Computed values

- reaction Si2H6* → 2 SiH3* on Si-terminated C54-TiSi2(111): r2SCAN+rVV10//rev-vdW-DF2 (remark: not checked against measurements) reaction energy E_rxn, non-interacting separate adsorbates -0.37 eV
- SiOCH, modeled as methylated amorphous SiO2 with 2.8 Si-CH3 and 1.4 OH per nm², reaction O-H* + IMe → O* and (IMe·H)* (IMe = 1,3-dimethylimidazol-2-ylidene), A = 1.45 nm² per cell: r2SCAN+rVV10 (remark: not checked against measurements; one patch of a glass that a learned potential made; the slab may have a lower form) reaction energy from the separated reactants to the adsorbed products -1.38 eV
- elementary step NH3* → NH2* + H* on EtCp-covered Ir(111) (1.2 EtCp nm⁻²), in-plane cell area 1.61 nm²: rev-vdW-DF2 (remark: not checked against measurements) reaction energy E_rxn, non-interacting separate adsorbates 0.40 eV
- clean TiN(100), reaction phenol → C6H5O* + H* (by C-H scission, on the surface's metal atoms), A = 1.16 nm² per cell: RPBE//r2SCAN+rVV10 (remark: not checked against measurements) ΔE_rxn (separated reactants → adsorbed products, surface annealed) 0.92 eV
- amorphous HfAl2O5, reaction Al-O + NH3 → Al-NH2 + H-O of one molecule with one Al-O bond, at one 1.79 Å bond picked as typical, with the attacked Al bonded to 4 O, and the leaving O to 1 Al and 2 Hf at angles of 120° and 128° to the bond: r2SCAN+rVV10 (remark: this method missed its lab check on reaction energies; a learned potential made the glass; other bonds change too; the search is unsure in glasses with a metal; the attacked bond doesn't fully break) E(product) − E(empty glass) − E(free molecule) 1.50 eV
- H-transfer step from adsorbed CHCHCHCHCH to the Ru(0001) surface, CHCHCHCHCH* → CHCHCHCHC* + H*: rev-vdW-DF2 (remark: not checked against measurements) reaction energy E_rxn, non-interacting separate adsorbates -0.48 eV
- amorphous SiOCN with 11 at.% H (Si40O40N18C10H14 model), reaction Si-C + H2 → Si-H + H-C of one molecule with one Si-C bond, at one 1.98 Å bond picked for a low transition state, with the attacked Si bonded to 2 O, 1 N and 1 C, and the leaving C to 2 H and 2 Si at angles of 97°, 109° and 140° to the bond: r2SCAN on r2SCAN+rVV10 geometries (remark: the same calculation in r2SCAN+rVV10 missed its lab check on reaction energies; the glass is a bond-switching model) E(product) − E(empty glass) − E(free molecule) -1.96 eV
- surface reaction CH3C(CH)CH2(ads) + O(ads) → CH3C(CH)CH(ads) + OH(ads) on Mo(321): optB88-vdW//rev-vdW-DF2 (remark: not checked against measurements) reaction energy E_rxn, non-interacting separate adsorbates 0.13 eV
- otherwise uncovered silicon (001) surface with 2×1 periodicity, reaction Si2H5* → SiH(SiH3)* + H* (decomposition of an adsorbed fragment; the group's H moves to a surface Si atom that is two bonds from its site, and its Si atom bonds to a surface Si atom that is two bonds from its site) at the two atoms of one dimer (Si-Si2H5 and Si-H), A = 2.36 nm² per surface cell: RPBE//r2SCAN+rVV10 (remark: not checked against measurements; a bare dimer is flat rather than buckled in some state) E_rxn to the product, at the best site located -0.67 eV
- NH(ads) + O(ads) → OH(ads) + N(ads) on Si-terminated NiSi2(111): rev-vdW-DF2 (remark: not checked against measurements) reaction energy E_rxn, non-interacting separate adsorbates -0.07 eV
- WO* → W* + O* on Si-terminated tetragonal WSi2(112): optB88-vdW//rev-vdW-DF2 (remark: this method puts whole depositions too far uphill; the surface itself rearranges) reaction energy E_rxn, non-interacting separate adsorbates 0.88 eV
- adsorbed-state conversion of Hf(NH2)Br into Hf(HBr)(NH) on (100)-oriented HfN with hafnium/nitrogen surface termination: r2SCAN+rVV10//rev-vdW-DF2 (remark: this method puts whole depositions too far uphill; the program warned about an electronic state; a pose with a barely broken bond is lower) reaction energy E_rxn, non-interacting separate adsorbates 3.11 eV
- the reaction Mo(C6H6)(NH3)* → Mo(C6H6)(NH2)* + H* on Mo/N-terminated β-Mo2N(001): rev-vdW-DF2 (remark: this method puts whole depositions too far uphill; close to its periodic image, so may depend on the cell's size) reaction energy E_rxn, non-interacting separate adsorbates -0.67 eV
- dissociation of adsorbed AlClF into adsorbed AlF and Cl on the Al/Ni-terminated NiAl(110) surface: RPBE//rev-vdW-DF2 (remark: this method puts whole depositions too far uphill) reaction energy E_rxn, non-interacting separate adsorbates 0.68 eV
- *CH3CH → *CH3C + *H on Mo5Si3(110) (Si-terminated): rev-vdW-DF2 (remark: not checked against measurements) reaction energy E_rxn, non-interacting separate adsorbates -0.35 eV
- amorphous Si3N4, surface groups: 4.3 NH2/nm² + 4.3 NH/nm², reaction Ru(dmbd)(CO)3 → Ru(dmbd)(CO)2* + CO (Ru(dmbd)(CO)3 = tricarbonyl(2,3-dimethylbutadiene)ruthenium) at a full inhibitor layer of acetylacetone (enol) (bound by Hacac + NH2* → C5H7O2* + NH3; 3.4 per nm²), less one molecule per cell,, A = 1.16 nm² per cell: optB88-vdW//r2SCAN+rVV10 (remark: not checked against measurements; a spectator ligand has slipped on or left its metal; its edge-sharing tetrahedra may be unusually reactive; one patch of a glass that a learned potential made; the slab has a lower form) reaction energy from the separated reactants to the separated products 1.92 eV